We ran r2SCAN ΔSCF on r2SCAN+rVV10 geometries on a Cl atom (bonded to Ge, and to Ru of the surface) of intact adsorbed GeCl4 on 0.25 ML O(hcp)/Ru(0001)-(2×2) (surface coverage 0.99 nm⁻²) (remark: not checked against measurements; at best metastable, as a reacted form is lower) and found that its core-level Cl 2p3/2 binding-energy shift (relative to Cl bonded to Ge in gaseous GeCl4, after adding the adsorbate-free surface's work function) is -1.73 eV, its initial-state part of the Cl 2p3/2 shift (relative to Cl bonded to Ge in gaseous GeCl4, after adding the adsorbate-free surface's work function) is 1.11 eV and its final-state (screening) part of the Cl 2p3/2 shift (relative to Cl bonded to Ge in gaseous GeCl4, after adding the adsorbate-free surface's work function) is -2.84 eV.
We ran HSE06 on the Zn<sub>Al</sub>-Li<sub>Al</sub> complex in wurtzite aluminum nitride (charge -1, spin 1, about Cs symmetry, nucleus: Zn with 4 N at 1.98 to 2.04 Å, part of the defect, 3.16 Å from the atom with the most spin) and found that its quadrupole coupling eQVzz/h of ⁶⁷Zn is 13.1 MHz, its field-gradient asymmetry η is 0.63, its net spin on the atom (in its Voronoi cell) is 0.017 electrons, its net s spin on the atom (in its PAW sphere) is -0.006 electrons, its net p spin on the atom (in its PAW sphere) is -0.002 electrons and its net d spin on the atom (in its PAW sphere) is 0.028 electrons.